Calculated properties

According to MACE-MPA-0 (machine-learned potential), InZr₂ (Cmcm, #63) has a mean atomic volume of 22.4 Å³ per atom.
According to LDA, Ge₃SSeTe (Cm, #8) has a mean atomic volume of 22.2 Å³ per atom.